MgZnO2 (R-3m), neutral O vacancy, under -3% of biaxial strain in the (0001) plane ({111} on the underlying cubic axes), 28-atom cell, from the pure elements
functional: SevenNet-l3i5 (machine-learned potential)
energy of formation: 5.01 eV

GeHg2O4 (Fddd), sheet, 1 layer thick
functional: HSE06@PBE
theoretical Eg: 4.14 eV

GeSeSnTe (R3m)
functional: PET-MAD-S 1.6 (machine-learned potential)
remark: doubtful: it relaxed to a cell whose proportions differ from the given one's by over 8%
bulk modulus B0: 28 GPa

TiTaCo6 (P4/mmm)
functional: DFT (PBE)
density of states within about 0.4 eV of the Fermi energy: 1.142 states/eV per atom

C2Hf2N2TiZr (P4/mmm)
functional: DFT (PBEsol)
density of states within about 0.4 eV of the Fermi energy: 0.259 states/eV per atom

Sc2AlInSi4O14 (C2)
functional: PBE0
remark: doubtful: it includes the strain energy of another functional's geometry
formation energy referenced to the C2 phases of ScInSi2O7 and ScAlSi2O7: 14.24 meV per atom

CsCl-type CsI (Pm-3m)
functional: DFT-LDA
theoretical lowest direct bandgap: 3.732 eV
experimental value: band gap 6.2 eV

Hf4NbC3N2 (Imm2), (010) surface, 9.0 Å film
functional: DFT (r2SCAN)
average nearest-neighbor distance: 2.182 Å
slab thickness between the outermost nuclei: 6.883 Å
min. internuclear distance: 2.039 Å